First-principles data

Crystal; Symmetry; Case; Method; Result
K3CrH6; Fm-3m, no. 225; (110) face, 8.9 Å thick; HSE; surface energy 0.39 J/m2
Ba2RuO2Se2; C2/m, no. 12; -; r²SCAN; volume 22.2 Å³/atom